compound  case  theory  remark  intrinsic-atomic-orbital (IAO) charge of P (ground state) [e]
SiO2-covered Si(001)  added P atom (bonded to 3 Si at 2.29 to 2.31 Å; 0.6 Å into the Si from the interface) at a Si dangling bond (backed by three Si, a model of the Pb1 centre) with P in place of the Si (charge 0; 0.6 Å into the Si from the interface) in a stack  hybrid DFT (HSE06)  one small model of the interface  -0.34